DFT results

Calculations on Cu3Al (P4/mmm) (-4.5% uniaxial strain along [001], other dimensions held) with DFT (PBE) yield an average nearest-neighbor distance of 2.563 angstrom and a shortest Al–neighbor distance in the first coordination shell of 2.563 angstrom.
Calculations on InScO3 (P3m1) (on the lattice of LaScO3) with DFT-LDA yield an average nearest-neighbor distance of 2.181 angstrom and an average of the 8 shortest interatomic distances from the In site of 2.455 angstrom.
Calculations on ordered Ge0.5Si2.5N4 (R-3m) (-3% biaxial strain in the (0001) plane, other dimensions held) with DFT (PBEsol) yield an average nearest-neighbor distance of 1.779 angstrom, a shortest N–neighbor distance in the first coordination shell of 1.733 angstrom and a longest N–neighbour distance in the first coordination sphere of 1.919 angstrom.
Calculations on Nb3V2N5 (Amm2) (+2% biaxial strain in the (100) plane, other dimensions held) with DFT (PBEsol) yield an average nearest-neighbor distance of 2.159 angstrom, a shortest Nb–neighbor distance in the first coordination shell of 2.198 angstrom and a longest Nb–neighbour distance in the first coordination sphere of 2.210 angstrom.
Calculations on an atomically thin sheet of CoFePBr with DFT (PBEsol) yield an average nearest-neighbor distance of 2.183 angstrom, a distance between the outermost atomic planes of 2.593 angstrom, an a of 3.585 angstrom, a length of lattice vector b of 3.662 angstrom and an average of the 8 shortest interatomic distances from the Co site of 2.399 angstrom.
Calculations on Zr4CoAu (I422) (+3.6% shear strain between [100] and [001]) with DFT (PBE) yield an average nearest-neighbor distance of 2.761 angstrom, a shortest Au–neighbor distance in the first coordination shell of 2.672 angstrom and a longest Au–neighbour distance in the first coordination sphere of 2.872 angstrom.
Calculations on Co3NiSi8 (Cmmm) (+1.6% biaxial strain in the (001) plane, other dimensions held) with DFT (PBEsol) yield an average nearest-neighbor distance of 2.319 angstrom, a shortest Ni–neighbor distance in the first coordination shell of 2.343 angstrom and a longest Ni–neighbour distance in the first coordination sphere of 2.365 angstrom.
Calculations on an atomically thin sheet of AlFeP2S6 (+2.4% uniaxial strain along a shortest lattice vector) with DFT (PBEsol) yield an average nearest-neighbor distance of 2.146 angstrom, a distance between the outermost atomic planes of 2.998 angstrom, a shortest Fe–neighbor distance in the first coordination shell of 2.446 angstrom, a longest Fe–neighbour distance in the first coordination sphere of 2.485 angstrom and a resulting in-plane strain in the transverse direction of -0.689 %.